First-principles data

r2SCAN+rVV10 run on TiN(111) with a full monolayer of O at the next-layer N lattice sites and 1/3 ML H bonded to O, reaction O-H* + Hf(MeCp)2Me(OMe) → O-Hf(MeCp)2Me* + MeOH (Hf(MeCp)2Me(OMe) = methoxo(methyl)bis(methylcyclopentadienyl)hafnium), 1.62 nm² surface unit cell (remark: this method missed its lab check on barriers; the saddle may be that of another motion) finished: activation barrier (from the adsorbed state) = 1.96 eV, transition-state energy (relative to the separated reactants) = 0.65 eV
optB88-vdW//r2SCAN+rVV10 run on bare Mo(110), reaction WCl5 → WCl4* + Cl*, 1.12 nm² cell (remark: r2SCAN+rVV10 missed its lab check on barriers; a lower path may exist; a structure isn't fully relaxed) finished: activation barrier (from the adsorbed state) = 0.03 eV, transition-state energy (relative to the separated reactants) = -5.53 eV
optB88-vdW//r2SCAN+rVV10 run on model native oxide of W: a-WO3, 4.1 OH nm⁻², reaction Ru(chd)(CO)3 → C9H7O3Ru* + H* (by C-H scission; Ru(chd)(CO)3 = tricarbonyl(1,3-cyclohexadiene)ruthenium), 1.46 nm² surface unit cell (remark: r2SCAN+rVV10 missed its lab check on barriers; a higher saddle may lie on the way; an unconfirmed saddle; one patch of a glass that a learned potential made) finished: activation barrier (from the adsorbed state) = 2.12 eV, transition-state energy (relative to the separated reactants) = 1.22 eV
HSE06-D3(BJ)//r2SCAN+rVV10 run on a-Al2O3 with an OH site density of 7.2 sites/nm², reaction O-H* + MoO2(acac)2 → O-MoO2(acac)* + Hacac (MoO2(acac)2 = bis(acetylacetonato)dioxomolybdenum) at a full inhibitor layer of aniline (bound by aniline + OH* → C6H6N* + H2O; 4.5 per nm²), 1.11 nm² surface unit cell (remark: not checked against measurements; a surface atom is drawn up, over an unknown barrier; crowded by its periodic images; from a constrained structure, not a true saddle; one patch of a glass that a learned potential made; the slab has a lower form) finished: activation barrier (from the adsorbed state) = 5.61 eV
optB88-vdW//r2SCAN+rVV10 run on native oxide of molybdenum, modeled as amorphous MoO3 with 4.1 OH per nm², reaction C2H5O* + H2 → EtOH + H* at a full inhibitor layer of ethanol (bound by EtOH + OH* → C2H5O* + H2O; 3.4 per nm²), 1.46 nm² surface unit cell (remark: r2SCAN+rVV10 missed its lab check on layers' densities and losses; one patch of a glass that a learned potential made) finished: activation barrier (from the adsorbed state) = 1.62 eV, transition-state energy (relative to the separated reactants) = 1.45 eV, reaction energy (from the separated reactants to the adsorbed products) = 1.41 eV, reaction energy (from the separated reactants to the separated products) = 1.85 eV, desorption energy of the gaseous product = 0.44 eV
optB88-vdW//r2SCAN+rVV10 run on bare platinum(111), reaction Ru(dmpd)2 → Ru(dmpd)* + dmpd* (Ru(dmpd)2 = bis(2,4-dimethylpentadienyl)ruthenium), 1.07 nm² surface unit cell (remark: r2SCAN+rVV10 missed its lab check on barriers; a higher saddle may lie on the way; an unconfirmed saddle; its electronic state is in doubt; the adsorbed molecule has a nearly broken bond) finished: activation barrier (from the adsorbed state) = 1.52 eV
optB88-vdW//r2SCAN+rVV10 run on bare cobalt(0001), reaction MoCl5 → MoCl5* (between the inhibitors) at a full inhibitor layer of butylphosphonic acid (bound by BuPO3H2 → PC4H10O3* + ½ H2; 5.4 per nm²), less one molecule per cell,, 1.47 nm² surface unit cell (remark: not checked against measurements; the adsorbed precursor is ionized, so this holds only at about one per cell; the inhibitors move aside, over an unknown barrier; the top may be a constrained point on the way into the layer) finished: activation barrier (from the adsorbed state) = 1.43 eV
rev-vdW-DF2//r2SCAN+rVV10 run on bare NiAl(110), reaction MoF6 → MoF5* + F*, 0.92 nm² cell (remark: r2SCAN+rVV10 missed its lab check on barriers; a higher saddle may lie on the way; a lower path may exist; other bonds change too; the adsorbed molecule has a nearly broken bond) finished: activation barrier (from the adsorbed state) = 0.04 eV
HSE06-D3(BJ)//r2SCAN+rVV10 run on Cu2O(100) with 5.6 bridging OH per nm² (a model of copper's native oxide), carrying the product of CoCp(CO)2 → C7H4CoO2* + H* (by C-H scission), reaction Co(CO)2(C5H4)* + H2 → Co(CO)(C5H4)(H2)* + CO (with the co-reactant's H-H bond parted), 1.43 nm² surface unit cell (remark: not checked against measurements; a higher saddle may lie on the way; a spin crossing wasn't calculated; an approximate top, which may be no true saddle; its electronic state is in doubt; the precursor's own reaction is doubtful) finished: activation barrier (from the adsorbed state) = 1.67 eV, transition-state energy (relative to the separated reactants) = 1.54 eV
optB88-vdW//r2SCAN+rVV10 run on NiSi(010) without adsorbates, in the Pnma convention that takes b as the shortest axis, reaction Hf(NMe2)4 → Hf(NMe2)3* + NMe2* (with further changes of bonds; Hf(NMe2)4 = tetrakis(dimethylamido)hafnium), 1.13 nm² surface unit cell (remark: r2SCAN+rVV10 missed its lab check on barriers; a lower path may exist; crowded by its periodic images; other bonds change too; the slab has a lower form) finished: activation barrier (from the adsorbed state) = 1.14 eV, transition-state energy (relative to the separated reactants) = -2.00 eV
optB88-vdW//r2SCAN+rVV10 run on Si0.5Ge0.5(100) surface with each dimer's Si bearing OH and its Ge bearing H, on alternate sides of the dimer row, reaction Ru(EtCp)2 → Ru(EtCp)* + EtCp* (with further changes of bonds, opening one of the surface's Si-Ge bonds; Ru(EtCp)2 = bis(ethylcyclopentadienyl)ruthenium), 1.22 nm² surface unit cell (remark: r2SCAN+rVV10 missed its lab check on barriers; a higher saddle may lie on the way; one random arrangement of the alloy) finished: activation barrier (from the adsorbed state) = 3.11 eV, transition-state energy (relative to the separated reactants) = 1.97 eV
HSE06-D3(BJ)//r2SCAN+rVV10 run on a-InGaZnO4 with an OH site density of 6.9 sites/nm², reaction O-H* + HfCp(NMe2)3 → O-Hf(C5H5)(NMe2)2* + HNMe2 (HfCp(NMe2)3 = (cyclopentadienyl)tris(dimethylamido)hafnium), 1.16 nm² surface unit cell (remark: r2SCAN+rVV10 missed its lab check on barriers; a lower path may exist; one patch of a glass that a learned potential made; the slab has a lower form) finished: activation barrier (from the adsorbed state) = 1.09 eV, transition-state energy (relative to the separated reactants) = -1.38 eV
ωB97M-V//r2SCAN+rVV10 run on amorphous HfO2 with 6.7 F per nm², reaction Ru(tmm)(CO)3 → Ru(tmm)(CO)2* + CO (Ru(tmm)(CO)3 = tricarbonyl(trimethylenemethane)ruthenium), 1.19 nm² cell (remark: r2SCAN+rVV10 missed its lab check on barriers; one patch of a glass that a learned potential made; the slab has a lower form) finished: activation barrier (from the adsorbed state) = 1.84 eV, transition-state energy (relative to the separated reactants) = 0.75 eV
ωB97M-V//r2SCAN+rVV10 run on amorphous Si3N4 with 4.3 F and 4.3 NH per nm², reaction N-H* + Hf(NEtMe)4 → N-Hf(NEtMe)3* + HNEtMe (Hf(NEtMe)4 = tetrakis(ethylmethylamido)hafnium), 1.16 nm² cell (remark: r2SCAN+rVV10 missed its lab check on barriers; crowded by its periodic images; its edge-sharing tetrahedra may be unusually reactive; one patch of a glass that a learned potential made; the slab has a lower form) finished: activation barrier (from the adsorbed state) = 0.85 eV, transition-state energy (relative to the separated reactants) = -0.66 eV
HSE06-D3(BJ)//r2SCAN+rVV10 run on amorphous SiO2 with 4.1 OH per nm², reaction Ir(MeCp)(chd) → Ir(MeCp)* + chd (Ir(MeCp)(chd) = (1,3-cyclohexadiene)(methylcyclopentadienyl)iridium), 1.45 nm² cell (remark: r2SCAN+rVV10 missed its lab check on barriers; one patch of a glass that a learned potential made; the products lie above the transition state; the slab has a lower form) finished: activation barrier (from the adsorbed state) = 2.18 eV, transition-state energy (relative to the separated reactants) = 0.99 eV
optB88-vdW//r2SCAN+rVV10 run on bare Cu(111), reaction Ru(acac)2(CO)2 → Ru(acac)(CO)2* + acac* (Ru(acac)2(CO)2 = bis(acetylacetonato)dicarbonylruthenium), 1.48 nm² cell (remark: r2SCAN+rVV10 missed its lab check on barriers; a higher saddle may lie on the way; the adsorbed molecule has a nearly broken bond) finished: activation barrier (from the adsorbed state) = 0.25 eV
r2SCAN+rVV10 run on bare C54 TiSi2(001) surface, reaction Hf(MeCp)2Me2 → Hf(MeCp)2Me* + Me* (Hf(MeCp)2Me2 = dimethylbis(methylcyclopentadienyl)hafnium), 1.57 nm² surface unit cell (remark: this method missed its lab check on barriers; includes a rearrangement of the surface; the saddle may be that of another motion; the slab has a lower form) finished: activation barrier (from the adsorbed state) = 0.57 eV
rev-vdW-DF2//r2SCAN+rVV10 run on hydroxylated monoclinic ZrO2(-111) (4.5 bridging OH per nm²) bearing the product of O-H* + MoO2Br2 → O-MoO2Br* + HBr, reaction MoO2Br* + H2 → (MoO2Br·H2)* (with its H-H bond parted), 1.33 nm² surface unit cell (remark: not checked against measurements) finished: activation barrier (from the adsorbed state) = 1.71 eV, transition-state energy (relative to the separated reactants) = 1.57 eV
rev-vdW-DF2//r2SCAN+rVV10 run on clean c-TaN(100), distorted, reaction MoCl5 → MoCl4* + Cl* at a full inhibitor layer of butylphosphonic acid (bound by BuPO3H2 → PC4H10O3* + ½ H2; 5.2 per nm²), 1.54 nm² surface unit cell (remark: not checked against measurements; a structure isn't fully relaxed; from a constrained structure, not a true saddle; its electronic state is in doubt; the adsorbed precursor is ionized, so this holds only at about one per cell; the ideal slab's distortion is peculiar to this cell) finished: activation barrier (from the adsorbed state) = 5.84 eV
r2SCAN+rVV10 run on silicon (100)-(2×1) surface in which every dimer carries one OH group and one hydrogen atom (OH always on the same side of the row), reaction Si-H* + Ru(tmm)(CO)3 → Si-Ru(CO)3(tmm·H)* (Ru(tmm)(CO)3 = tricarbonyl(trimethylenemethane)ruthenium), 1.18 nm² surface unit cell (remark: this method missed its lab check on barriers; from a constrained structure, not a true saddle) finished: activation barrier (from the adsorbed state) = 1.66 eV, transition-state energy (relative to the separated reactants) = 1.09 eV
optB88-vdW//r2SCAN+rVV10 run on amorphous TiO2 with 4.1 OH per nm², carrying the product of O-H* + Mo(MeCp)(CO)2(NO) → O-Mo(CO)2(NO)* + MeCpH, reaction Mo(CO)2(NO)* + H2 → Mo(CO)(NO)(H2)* + CO, 1.46 nm² cell (remark: not checked against measurements; one patch of a glass that a learned potential made) finished: activation barrier (from the adsorbed state) = 2.01 eV, transition-state energy (relative to the separated reactants) = 1.67 eV, reaction energy (from the separated reactants to the adsorbed products) = 1.28 eV, reaction energy (from the separated reactants to the separated products) = 1.42 eV, desorption energy of the gaseous product = 0.14 eV
RPBE//r2SCAN+rVV10 run on bare tungsten(110), reaction SiMe2(tBu)(NMe2) → C8H20NSi* + H* (by C-H scission; SiMe2(tBu)(NMe2) = (tert-butyl)(dimethylamino)dimethylsilane), 1.13 nm² surface unit cell (remark: r2SCAN+rVV10 missed its lab check on barriers) finished: activation barrier (from the adsorbed state) = 0.55 eV, transition-state energy (relative to the separated reactants) = 1.35 eV
HSE06-D3(BJ)//r2SCAN+rVV10 run on GaN(0001) with θ(OH) = 0.75 and θ(H2O) = 0.25 per top-layer Ga atom, reaction O-H* + HfCl4 → O-HfCl3* + HCl, 1.05 nm² surface unit cell (remark: r2SCAN+rVV10 missed its lab check on barriers; a lower path may exist; includes a surface proton's move; other bonds change too; the polar slab has an unscreened field; the slab has a lower form) finished: activation barrier (from the adsorbed state) = 0.30 eV
rev-vdW-DF2//r2SCAN+rVV10 run on bare ruthenium(0001), reaction Ni(dmap)2 → C10H23N2NiO2* + H* (by C-H scission; Ni(dmap)2 = bis(1-dimethylamino-2-propoxo)nickel), 1.57 nm² surface unit cell (remark: r2SCAN+rVV10 missed its lab check on barriers; its electronic state is in doubt; the adsorbed molecule has a nearly broken bond) finished: activation barrier (from the adsorbed state) = 0.46 eV
r2SCAN+rVV10 run on amorphous Ta2O5 with 4.7 OH per nm², carrying the product of O-H* + Ru(EtCp)(dmpd) → O-Ru(EtCp)* + Hdmpd, reaction Ru(EtCp)* + H2 → RuH* + EtCpH, 1.27 nm² cell (remark: not checked against measurements; a bond of the adsorbed molecule is much longer than in the gas; from a constrained structure, not a true saddle; one patch of a glass that a learned potential made; the precursor's own reaction is doubtful; the slab has a lower form) finished: activation barrier (from the adsorbed state) = 0.81 eV
r2SCAN+rVV10 run on disordered RuO2/Ru(0001) with 3.8 OH nm⁻², a stand-in for ruthenium's native oxide, reaction O-H* + Ru(EtCp)2 → O-Ru(EtCp)* + EtCpH (Ru(EtCp)2 = bis(ethylcyclopentadienyl)ruthenium) at a full inhibitor layer of butylphosphonic acid (bound by BuPO3H2 + OH* → PC4H10O3* + H2O; 3.8 per nm²), less one molecule per cell,, 1.57 nm² surface unit cell (remark: not checked against measurements; from a constrained structure, not a true saddle; one patch of a glass that a learned potential made; the reference layer relaxed to a lower form) finished: activation barrier (from the adsorbed state) = 5.56 eV
optB88-vdW//r2SCAN+rVV10 run on wurtzite CoO(0001) with 5.7 bridging OH per nm² (a model of cobalt's native oxide), carrying the product of O-H* + Mo(NtBu)2(NMe2)2 → O-Mo(NtBu)2(NMe2)* + HNMe2, reaction Mo(NtBu)2(NMe2)* + H2 → MoH(NtBu)2* + HNMe2, 1.40 nm² surface unit cell (remark: not checked against measurements; the reference surface relaxed to a lower form; this method nearly closes the oxide's gap) finished: activation barrier (from the adsorbed state) = 1.32 eV, transition-state energy (relative to the separated reactants) = 1.22 eV, reaction energy (from the separated reactants to the adsorbed products) = -0.20 eV, reaction energy (from the separated reactants to the separated products) = 1.08 eV, desorption energy of the gaseous product = 1.28 eV
r2SCAN+rVV10 run on H/Ge(100)-(2×1) at one H per dimer atom, reaction PCl3 → PCl2* + Cl*, 1.28 nm² surface unit cell (remark: this method missed its lab check on barriers; a structure isn't fully relaxed; an approximate top, which may be no true saddle; other bonds change too; the saddle may be that of another motion) finished: activation barrier (from the adsorbed state) = 1.37 eV, transition-state energy (relative to the separated reactants) = 1.03 eV